* Zr2PtGe2 (C2/m): PET-MAD-S 1.6 (machine-learned potential) formation energy -0.98 eV per atom
* Zr2Sn (I4/mmm), (101) surface, 13.8 Å film: WC (remark: doubtful: it includes the strain energy of another functional's geometry) surface energy 1.91 J/m²
* elpasolite Rb2NaTiF6, oxygen atom occupying a fluorine lattice site (O_F), 1 in 24: r²SCAN lattice constant a 8.490 Å, mean distance from the doped site to its nearest neighbour 1.697 Å, change in volume per atom -0.032 %
* Pt7Cu2 (P-31m), Ni substituting for Cu, 1 in 6: r2SCAN+rVV10 (remark: doubtful) net spin moment of the cell 2.116 μB
* ordered Mg0.4Cd0.6S (R-3m), (11-20)-oriented surface, 3.8 Å film: PBEsol+D3(BJ) ionization energy 5.53 eV
* NdTeCl, (001) film, about 8 Å thick, with Se for the outermost Te: GGA-PBEsol electron affinity 5.33 eV
* WV3SeTe7 (R3m), neutral Se-on-Te antisite (site 7 of 7), 36-atom cell: r2SCAN+rVV10 density of states within about 0.4 eV of the Fermi level 0.277 states/eV per atom, spin polarisation near the Fermi level 34.88 %, net spin moment of the cell 9.026 μB, largest spin moment on one atom 1.250 μB
* Ta4BiS7 (C2/m), close pair: TM density of states within about 0.4 eV of the Fermi level 0.498 states/eV per atom
* Y5Zn (P4/mmm), (101)-oriented surface, 10.2 Å film: optPBE-vdW calculated band gap 0.00 eV
* Ta5Rh (Cmmm), (010)-oriented surface, 13.6 Å film: r²SCAN mean distance to the nearest neighbour 2.743 Å, distance between the film's outermost nuclei 11.30 Å, shortest distance between two atoms 2.673 Å
* VHf2TaC4 (R-3m): HSE calculated band gap 0.00 eV
* Au3In4 (I-43d), neutral Au-on-In antisite, 28-atom cell, Au-rich: GGA-PBEsol formation energy 0.05 eV